When tetragonal MgAg2Sn in P4/mmm is calculated with r2SCAN (remark: doubtful), the Fermi velocity averaged over the Fermi surface is 10.55 10⁵ m/s. We ran PBEsol on monoclinic Fe2Pd5 in C2/c (-1.6% uniaxial strain along [010]) and found that its mean atomic volume is 13.8 Å^3/atom. We ran PBEsol on BaCrS2 in P4/nmm (+1.5% biaxial strain in the (001) plane) and found that its calculated bandgap energy is 0.00 eV. We ran r2SCAN on alpha-TiPd and found that its density of states within about 0.2 eV of the Fermi energy is 1.050 states/eV per atom and its Fermi velocity averaged over the Fermi surface is 3.224 10⁵ m/s. We ran r2SCAN on hexagonal HfPd6Ge6 in P6/mmm and found that its mean atomic volume is 16.3 Å^3/atom. When rhombohedral RuAgF6 in R-3 (-1.2% uniaxial strain along [0001]) is calculated with SCAN (remark: doubtful: the run may have ended in a false, metastable or unconverged electronic or spin state), the calculated bandgap energy is 0.00 eV. We ran PBEsol on Lu6TaO12 in R-3 and found that its mean atomic volume is 12.7 Å^3/atom. When anatase titanium dioxide in I41/amd (+3.38% shear strain between [001] and [100]) is calculated with optB88-vdW, the hole effective mass m_h* harmonically averaged over directions is 1.483 m0, the E_strain is 1.954 meV per atom and the shear stress is 1.601 GPa. When unstrained TiO2 (anatase, I41/amd) is measured, the hole mass is 0.8 m_e.